amorphous InGaZnO4 (cooled at 270 K/ps), O atom (bonded to 2 Ga and 1 Zn at 1.86 to 1.92 Å), defect-free, quenched sample 6 by HSE06 on r2SCAN geometries (remark: such values missed their lab check; a learned potential made the glass) => ¹⁷O quadrupolar coupling constant C_Q 4.67 MHz